Calculations on antipolar orthorhombic Hf$_{0.5}$Zr$_{0.5}$O$_{2}$ (Pbca) with 3.12% of the cations replaced by Sc and 1.56% of the anions by F (cell and ions relaxed to zero stress, single Zr$_{16}$Hf$_{15}$ScO$_{63}$F SQS cell) with r²SCAN+rVV10 yield an average effective coordination number of O of 3.5, a d$_{mean}$(O), bond length of 2.138 Å, an average effective coordination number of F of 2.9 and a d$_{mean}$(F), bond length of 2.216 Å.
Calculations on the [FeCl$_{3}$(OH)(H$_{2}$O)]⁻ anion in water (trigonal bipyramidal, sextet) with B3LYP-D4/C-PCM with no outer waters yield an oxygen–hydrogen bond length for the most positive hydrogen of 0.972 Å, a vibrational zero-point energy of 104.0 kJ mol⁻¹ and a coordination number of Fe of 5.
With ωB97M-V/SMD//B3LYP-D4, we obtain for the Si-O bond scission of the OSG cluster model Si(CH$_{3}$)(OH)$_{2}$-OSi(OH)$_{3}$ by aqueous HO$_{2}$⁻ (the HO$_{2}$⁻ O-O bond preserved) (1 M etchant, 3 more waters treated explicitly, associative channel) (remark: this method missed its lab check; the change with temperature is unreliable) a ΔG‡ at 80 °C (maximum rise in G from the reactants or any prior minimum) of 70.3 kJ mol⁻¹ and a log10 k (Eyring, per bond, k in s⁻¹, 80 °C, 1 M etchant) of 2.5.
With r²SCAN (VASP), we obtain for interstitial boron at a coherent (111) twin boundary in silver in Fm$\bar{3}$m (remark: not checked against measurements) a defect–fault interaction energy at the energetically preferred fault site, negative if attractive of -0.061 eV.